First-principles data

Task: estimate the HSE06-D3(BJ)//r²SCAN+rVV10 result for HfCl4 adsorbed on a full inhibitor layer of (dimethylamino)trimethylsilane (bound by SiMe3(NMe2) + H* → SiC3H9* + C2H7N; 2.7 per nm²), less one molecule per cell, on a-Al2O3 with a surface OH coverage of 7.2 per nm² (1.11 nm² cell) (remark: not checked against measurements; one patch of a glass that a learned potential made; the slab has a lower form).
Answer: molecular adsorption energy (negative if bound) -2.00 eV

Task: estimate the HSE06 on r²SCAN+rVV10 geometries result for antipolar orthorhombic (Pbca) ZrO2 with Y on 6.25% of the cation sites and compensating vacancies on 1.56% of the O sites (clamped to the polar phase's (001) plane at -3% biaxial strain, in its own lowest orientation, one quasi-random Zr30Y2O63 cell) (remark: not checked against measurements).
Answer: energy relative to the polar Pca21 film -68.9 meV per formula unit

Q: What does HSE06 hybrid DFT give for a C-for-Al substitution in aluminum nitride (AlN) (charge -1, C relaxed off the site)?
A: The on-site force constant of C (softest direction) is 19.8 eV/Å², the on-site force constant of C (intermediate direction) is 21.6 eV/Å² and the on-site force constant of C (stiffest direction) is 23.4 eV/Å².

Q: What does scalar-relativistic r²SCAN give for an isolated pair of neutral Co and Br atoms (lowest electronic state found, the interaction energy over the bare nuclei's repulsion) (remark: not checked against measurements)?
A: The screening function (0.6 Å apart) is 0.0372, the screening function (0.7 Å apart) is 0.0253 and the screening function (0.8 Å apart) is 0.0170.